At the phonons alone in r2SCAN, at 300 K level, In<sub>3</sub>Pd<sub>2</sub> (space group P-3m1) shows an electronic mean free path ℓ at room temperature calculated with r²SCAN of 17.6 nm.